Calculated properties

tetragonal NbV2Mo (110) surface (P4/mmm), 4.3 Å slab; optB88-vdW; work function: 4.80 eV
rhombohedral Cu2Sn3 (0001) surface (R-3c), 10.5 Å slab; HISS; work function: 4.31 eV
rhombohedral Co4Pd2Ni (11-20) surface (R3m), 3.9 Å slab; GGA-PBEsol; work function: 4.68 eV
monoclinic Ag2Cu3In (010) surface (Cm), 4.6 Å slab; HSE06 hybrid DFT; work function: 4.21 eV
tetragonal CoIn5 (100) surface (I4/mcm), 3.5 Å slab; r2SCAN meta-GGA (remark: doubtful); work function: 3.83 eV
tetragonal Mg5La2Y (110) surface (I4/mmm), 5.2 Å slab; r2SCAN meta-GGA; work function: 3.40 eV
tetragonal CaPdMnGe2 (100) surface (I-4m2), 6.2 Å slab; GGA-PBEsol; work function: 3.91 eV
tetragonal YMnFeGe2 (100) surface (I-4m2), 7.8 Å slab; HSE06 hybrid DFT; work function: 4.00 eV
rhombohedral Hf3RhS6 (11-20) surface (R-3), 6.1 Å slab; HSE06 hybrid DFT; work function: 4.69 eV
trigonal Mg4Rh2Ag3 (10-10) surface (P-3m1), 7.7 Å slab; DFT-LDA; work function: 3.80 eV
trigonal Cs2TcF6 (11-20) surface (P-3m1), 12.4 Å slab; r2SCAN meta-GGA; work function: 4.17 eV
hexagonal Sc4ZnC2Bi (11-20) surface (P-6m2), 6.7 Å slab; HSE06 hybrid DFT; work function: 2.97 eV
orthorhombic LaFeAl4 (001) surface (Pmma), 6.9 Å slab; r2SCAN meta-GGA; work function: 2.99 eV
TaAlSi (P3212), (0001) surface, 6.7 Å film; rev-vdW-DF2; work function: 4.19 eV
YbCuSb2, (100)-oriented slab, thickness ~13 Å, Lu replacing the outermost Yb atoms; r2SCAN meta-GGA; work function: 4.30 eV
tetragonal ReGaSi (110) surface (P4/nmm), 9.0 Å slab; HSE06 hybrid DFT; work function: 4.30 eV
monoclinic YIr3 (100) surface (C2/m), 4.3 Å slab; GGA-PBEsol; work function: 4.42 eV
orthorhombic Ni5Ge (110) surface (Cmme), 8.1 Å slab; r2SCAN meta-GGA; work function: 4.89 eV
tetragonal CoCu8 (100) surface (I4/mmm), 11.3 Å slab; HSE06 hybrid DFT; work function: 4.27 eV
Zr4N3 (I4/mmm), (100) surface, 9.1 Å film; HSE06 hybrid DFT; work function: 2.62 eV
monoclinic In6GaSn2 (100) surface (C2/m), 12.4 Å slab; DFT-LDA; work function: 4.31 eV
TiMo2NbC4 (C2/m), (010) surface, 7.7 Å film; WC; work function: 3.90 eV
Mn5Fe2Ni3 (P4/mmm), (101) surface, 11.2 Å film; HSE06 hybrid DFT; work function: 3.66 eV
BaPb3 (R-3m), (0001) surface, 14.3 Å film; rev-vdW-DF2; work function: 3.44 eV